Computed values

According to r2SCAN+rVV10, an isolated slab with 6 metal-atom layers built from bulk ferroelectric Pca21 HfO2 in the (111) orientation (polar axis c, with 1 × (OH⁻ added on the positive face and H⁺ added on the negative face), doped with 1 Ti for Hf per 45 Å² cell, dopants in the middle layers) (remark: not checked against measurements) has a mean doping-induced bond-vector change in cation layer 1 from the positive polar face of 0.00 Å, a mean doping-induced bond-vector change in cation layer 2 from the positive polar face of 0.01 Å, a mean doping-induced bond-vector change in cation layer 3 from the positive polar face of 0.03 Å, a mean doping-induced bond-vector change in cation layer 4 from the positive polar face of 0.07 Å, a mean doping-induced bond-vector change in cation layer 5 from the positive polar face of 0.03 Å and a mean doping-induced bond-vector change in cation layer 6 from the positive polar face of 0.01 Å.
At the r2SCAN+rVV10 level, an isolated slab with 6 metal-atom layers built from bulk ferroelectric Pca21 Hf0.5Zr0.5O2 in the (100) orientation (polar axis c, Hf and Zr in alternate planes, 1×2 cell, bare, doped with 1 Si for Hf per 51 Å² cell, dopants in the second cation layer at the face with the lower vacuum level before doping) (remark: not checked against measurements; the doped film is only metastable) shows a mean change on doping in the bond vectors of cation layer 1, counted from the face with the higher vacuum level before doping of 0.02 Å, a mean change on doping in the bond vectors of cation layer 2, counted from the face with the higher vacuum level before doping of 0.04 Å, a mean change on doping in the bond vectors of cation layer 3, counted from the face with the higher vacuum level before doping of 0.07 Å, a mean change on doping in the bond vectors of cation layer 4, counted from the face with the higher vacuum level before doping of 0.17 Å, a mean change on doping in the bond vectors of cation layer 5, counted from the face with the higher vacuum level before doping of 0.41 Å and a mean change on doping in the bond vectors of cation layer 6, counted from the face with the higher vacuum level before doping of 0.34 Å.
At the r2SCAN+rVV10 level, a free-standing ZrO2 slab (parent phase: monoclinic P21/c, orientation: (001), cation layers: 6) (2×1 cell, bare, 1 Ce_Zr per 54 Å² cell, dopants in the middle layers) (remark: not checked against measurements) shows an average change in bond vectors upon doping, cation layer 1 counted inward from the surface, mean over both sides of 0.08 Å, an average change in bond vectors upon doping, cation layer 2 counted inward from the surface, mean over both sides of 0.12 Å and an average change in bond vectors upon doping, cation layer 3 counted inward from the surface, mean over both sides of 0.14 Å.
According to r2SCAN+rVV10, a free-standing ZrO2 slab (parent phase: monoclinic P21/c, orientation: (-111), cation layers: 6) (Nd-doped in the first subsurface cation layer, 2 Nd on Zr sites and 1 oxygen vacancy per 44 Å², unpassivated) (remark: not checked against measurements; includes a move of the O vacancy to the surface) has a layer-resolved mean bond-vector change on doping, cation layer 1 from the dopant side of 0.80 Å, a layer-resolved mean bond-vector change on doping, cation layer 2 from the dopant side of 0.58 Å, a layer-resolved mean bond-vector change on doping, cation layer 3 from the dopant side of 0.22 Å, a layer-resolved mean bond-vector change on doping, cation layer 4 from the dopant side of 0.11 Å, a layer-resolved mean bond-vector change on doping, cation layer 5 from the dopant side of 0.06 Å and a layer-resolved mean bond-vector change on doping, cation layer 6 from the dopant side of 0.04 Å.
At the r2SCAN+rVV10 level, a free-standing (101) film of 6 cation layers cut from tetragonal (P42/nmc) ZrO2 (indexed on a 3.6 × 3.6 × 5.2 Å cell, bare, doped with 1 Sn for Zr per 45 Å² cell, dopants in the second cation layer) (remark: not checked against measurements) shows a layer-resolved mean bond-vector change on doping, cation layer 1 from the dopant side of 0.17 Å, a layer-resolved mean bond-vector change on doping, cation layer 2 from the dopant side of 0.12 Å, a layer-resolved mean bond-vector change on doping, cation layer 3 from the dopant side of 0.05 Å, a layer-resolved mean bond-vector change on doping, cation layer 4 from the dopant side of 0.02 Å, a layer-resolved mean bond-vector change on doping, cation layer 5 from the dopant side of 0.01 Å and a layer-resolved mean bond-vector change on doping, cation layer 6 from the dopant side of 0.00 Å.
According to r2SCAN+rVV10, an isolated slab with 6 metal-atom layers built from bulk ferroelectric Pca21 Hf0.5Zr0.5O2 in the (111) orientation (polar axis c, Hf and Zr in alternate planes, with 1 × (OH⁻ added on the positive face and H⁺ added on the negative face), doped with 2 Y for Hf and 1 O vacancy per 45 Å² cell, dopants in the outermost cation layer at the polarization's positive face) (remark: not checked against measurements; includes a lasting rearrangement of the host) has a mean doping-induced bond-vector change in cation layer 1 from the positive polar face of 0.51 Å, a mean doping-induced bond-vector change in cation layer 2 from the positive polar face of 0.10 Å, a mean doping-induced bond-vector change in cation layer 3 from the positive polar face of 0.03 Å, a mean doping-induced bond-vector change in cation layer 4 from the positive polar face of 0.01 Å, a mean doping-induced bond-vector change in cation layer 5 from the positive polar face of 0.00 Å and a mean doping-induced bond-vector change in cation layer 6 from the positive polar face of 0.00 Å.
According to r2SCAN+rVV10, an isolated slab with 6 metal-atom layers built from bulk ferroelectric Pca21 HfO2 in the (111) orientation (polar axis c, with 1 × (OH⁻ added on the positive face and H⁺ added on the negative face), doped with 2 N for O and 1 O vacancy per 45 Å² cell, dopants in the outermost cation layer at the polarization's positive face) (remark: not checked against measurements; includes a lasting rearrangement of the host) has a mean doping-induced bond-vector change in cation layer 1 from the positive polar face of 0.38 Å, a mean doping-induced bond-vector change in cation layer 2 from the positive polar face of 0.05 Å, a mean doping-induced bond-vector change in cation layer 3 from the positive polar face of 0.01 Å, a mean doping-induced bond-vector change in cation layer 4 from the positive polar face of 0.00 Å, a mean doping-induced bond-vector change in cation layer 5 from the positive polar face of 0.00 Å and a mean doping-induced bond-vector change in cation layer 6 from the positive polar face of 0.00 Å.
According to r2SCAN+rVV10, a free-standing HfO2 slab (parent phase: antipolar orthorhombic Pbca, orientation: (001), cation layers: 6) (10.0 × 5.2 × 5.0 Å cell setting, bare surfaces, 2 Hf replaced by La in the topmost cation layer and 1 O removed from the slab per 52 Å² cell) (remark: not checked against measurements) has a layer-resolved mean bond-vector change on doping, cation layer 1 from the dopant side of 0.58 Å, a layer-resolved mean bond-vector change on doping, cation layer 2 from the dopant side of 0.17 Å, a layer-resolved mean bond-vector change on doping, cation layer 3 from the dopant side of 0.06 Å, a layer-resolved mean bond-vector change on doping, cation layer 4 from the dopant side of 0.03 Å, a layer-resolved mean bond-vector change on doping, cation layer 5 from the dopant side of 0.02 Å and a layer-resolved mean bond-vector change on doping, cation layer 6 from the dopant side of 0.01 Å.
At the r2SCAN+rVV10 level, a free-standing ZrO2 slab (parent phase: antipolar orthorhombic Pbca, orientation: (001), cation layers: 6) (Miller indices based on a 10.1 × 5.3 × 5.1 Å unit cell, unpassivated, 1 Sr_Zr + 1 V_O per 53 Å² cell, Sr in the first subsurface cation layer) (remark: not checked against measurements; includes a lasting rearrangement of the host) shows a layer-resolved mean bond-vector change on doping, cation layer 1 from the dopant side of 0.82 Å, a layer-resolved mean bond-vector change on doping, cation layer 2 from the dopant side of 0.78 Å, a layer-resolved mean bond-vector change on doping, cation layer 3 from the dopant side of 0.34 Å, a layer-resolved mean bond-vector change on doping, cation layer 4 from the dopant side of 0.06 Å, a layer-resolved mean bond-vector change on doping, cation layer 5 from the dopant side of 0.03 Å and a layer-resolved mean bond-vector change on doping, cation layer 6 from the dopant side of 0.02 Å.
According to r2SCAN+rVV10, an isolated slab with 6 metal-atom layers built from bulk ferroelectric Pca21 Hf0.5Zr0.5O2 in the (001) orientation (polar c axis, alternate Hf and Zr layers, 1 × 2 in-plane cell, OH⁻/H⁺ passivation (2 of each, OH⁻ on the positive face, H⁺ on the negative face), 1 Zn-for-Hf substitution and 1 O vacancy per 53 Å² cell, dopants in the outermost cation plane at the negative face) (remark: not checked against measurements; includes a lasting rearrangement of the host) has a mean doping-induced bond-vector change in cation layer 1 from the positive polar face of 0.00 Å, a mean doping-induced bond-vector change in cation layer 2 from the positive polar face of 0.01 Å, a mean doping-induced bond-vector change in cation layer 3 from the positive polar face of 0.02 Å, a mean doping-induced bond-vector change in cation layer 4 from the positive polar face of 0.05 Å, a mean doping-induced bond-vector change in cation layer 5 from the positive polar face of 0.17 Å and a mean doping-induced bond-vector change in cation layer 6 from the positive polar face of 0.57 Å.
At the r2SCAN+rVV10 level, an unsupported (0001)-oriented slab of 6 cation layers from the P-3m1 hexagonal polymorph of La2O3 (p(2×2), bare surfaces, 1 Sc_La per 53 Å² cell in the top cation layer, hkl on a = 3.9, b = 3.9, c = 6.1 Å) (remark: not checked against measurements; includes a lasting rearrangement of the host) shows a layer-resolved mean bond-vector change on doping, cation layer 1 from the dopant side of 1.63 Å, a layer-resolved mean bond-vector change on doping, cation layer 2 from the dopant side of 0.50 Å, a layer-resolved mean bond-vector change on doping, cation layer 3 from the dopant side of 0.09 Å, a layer-resolved mean bond-vector change on doping, cation layer 4 from the dopant side of 0.05 Å, a layer-resolved mean bond-vector change on doping, cation layer 5 from the dopant side of 0.03 Å and a layer-resolved mean bond-vector change on doping, cation layer 6 from the dopant side of 0.03 Å.
According to r2SCAN+rVV10, a free-standing ZrO2 slab (parent phase: tetragonal P42/nmc, orientation: (101), cation layers: 6) (indices based on a 3.6 × 3.6 × 5.2 Å cell, 2 H2O uptake on each face, 2 Y on the Zr sublattice with 1 O vacancy per 45 Å² cell, dopants in the innermost layers) (remark: not checked against measurements) has an average change in bond vectors upon doping, cation layer 1 counted inward from the surface, mean over both sides of 0.08 Å, an average change in bond vectors upon doping, cation layer 2 counted inward from the surface, mean over both sides of 0.25 Å and an average change in bond vectors upon doping, cation layer 3 counted inward from the surface, mean over both sides of 0.23 Å.
At the r2SCAN+rVV10 level, a free-standing ZrO2 slab (parent phase: monoclinic P21/c, orientation: (-111), cation layers: 6) (2 Zr of the outermost cation layer replaced by Dy, with 1 O vacancy, per 44 Å² cell, no adsorbates) (remark: not checked against measurements) shows a layer-resolved mean bond-vector change on doping, cation layer 1 from the dopant side of 0.44 Å, a layer-resolved mean bond-vector change on doping, cation layer 2 from the dopant side of 0.08 Å, a layer-resolved mean bond-vector change on doping, cation layer 3 from the dopant side of 0.02 Å, a layer-resolved mean bond-vector change on doping, cation layer 4 from the dopant side of 0.01 Å, a layer-resolved mean bond-vector change on doping, cation layer 5 from the dopant side of 0.00 Å and a layer-resolved mean bond-vector change on doping, cation layer 6 from the dopant side of 0.00 Å.
At the r2SCAN+rVV10 level, a free-standing ZrO2 slab (parent phase: monoclinic P21/c, orientation: (001), cation layers: 6) (2×1 cell, bare, doped with 1 N for O and 1 F for O per 54 Å² cell, dopants in the second cation layer) (remark: not checked against measurements) shows a layer-resolved mean bond-vector change on doping, cation layer 1 from the dopant side of 0.03 Å, a layer-resolved mean bond-vector change on doping, cation layer 2 from the dopant side of 0.11 Å, a layer-resolved mean bond-vector change on doping, cation layer 3 from the dopant side of 0.09 Å, a layer-resolved mean bond-vector change on doping, cation layer 4 from the dopant side of 0.03 Å, a layer-resolved mean bond-vector change on doping, cation layer 5 from the dopant side of 0.01 Å and a layer-resolved mean bond-vector change on doping, cation layer 6 from the dopant side of 0.01 Å.
At the r2SCAN+rVV10 level, an isolated slab with 6 metal-atom layers built from bulk ferroelectric Pca21 HfO2 in the (100) orientation (polarization along c, 1×2 supercell of 51 Å², unpassivated, 1 Al on Hf sites and 1 F on O sites, dopants in the first subsurface cation layer) (remark: not checked against measurements; includes a lasting rearrangement of the host) shows a layer-resolved mean bond-vector change on doping, cation layer 1 from the dopant side of 0.60 Å, a layer-resolved mean bond-vector change on doping, cation layer 2 from the dopant side of 0.31 Å, a layer-resolved mean bond-vector change on doping, cation layer 3 from the dopant side of 0.08 Å, a layer-resolved mean bond-vector change on doping, cation layer 4 from the dopant side of 0.03 Å, a layer-resolved mean bond-vector change on doping, cation layer 5 from the dopant side of 0.02 Å and a layer-resolved mean bond-vector change on doping, cation layer 6 from the dopant side of 0.01 Å.
According to r2SCAN+rVV10, a free-standing (101) film of 6 cation layers cut from anatase (I41/amd) TiO2 (2×1 cell, bare, doped with 1 Al for Ti and 1 interstitial H per 39 Å² cell, dopants in the second cation layer) (remark: not checked against measurements) has a layer-resolved mean bond-vector change on doping, cation layer 1 from the dopant side of 0.08 Å, a layer-resolved mean bond-vector change on doping, cation layer 2 from the dopant side of 0.11 Å, a layer-resolved mean bond-vector change on doping, cation layer 3 from the dopant side of 0.06 Å, a layer-resolved mean bond-vector change on doping, cation layer 4 from the dopant side of 0.03 Å, a layer-resolved mean bond-vector change on doping, cation layer 5 from the dopant side of 0.01 Å and a layer-resolved mean bond-vector change on doping, cation layer 6 from the dopant side of 0.01 Å.